Calculated properties

1. S substituting for Si at the coincidence interface of tetragonal MoSi2(110) with bcc Ta(110), areal solute density 1/1.06 nm⁻², commensurate 3:7 surface cells, θ = 24.7°, ε(Ta) = 1.4%, -3.1%: r2SCAN (remark: this method missed its lab check; an idealized interface, with no sites tried inside the Ta; the conductor would break within itself first) change in ideal work of separation per segregant atom, Rice-Wang thermodynamic model, segregant on the MoSi$_2$ fracture surface (negative if embrittling) -1.50 eV, shift in the work of separation per unit interface area due to segregation, for cleavage leaving the solute on MoSi$_2$ -0.23 J/m²